low-cristobalite SiO2(101) carrying 4.9 single silanol (≡Si–OH) sites per nm², etch step (*O)2SiCl2 + HCl(g) → (*O)SiCl3 + *OH (HCl breaking the Si-O back bond; once the site has reacted with 1 HCl), lateral cell size: 1.63 nm² by HSE06-D3(BJ)//r²SCAN+rVV10 → calculated HOMO–LUMO gap of the thin slab before the step, including surface states 7.56 eV, HOMO level of the slab before the etch step (E_vac = 0) -8.98 eV, slab LUMO energy vs. vacuum before the reaction step -1.42 eV, calculated HOMO–LUMO gap of the thin slab at the transition state, including surface states 6.18 eV, calculated bandgap of the thin slab with surface states in the adsorbed-product configuration 7.53 eV
amorphous Si3N4 with NH2 and NH surface densities of 4.3 and 4.3 nm⁻², etch step (*N)3Si(OH) + H2O(g) → (*N)2Si(OH)2 + *NH (H2O breaking the Si-N back bond), Si center, neighbors before reaction O (1.65 Å), N (1.74 Å), N (1.75 Å) and N (1.77 Å), scission of the 1.77 Å bond, 1.16 nm² cell by HSE06-D3(BJ)//r²SCAN+rVV10 (remark: its edge-sharing tetrahedra may be unusually reactive; one patch of a glass that a learned potential made; one site of one small amorphous model; the surface is metastable, as it has a lower form) → calculated bandgap of the thin slab with surface states in the adsorbed-product configuration 4.54 eV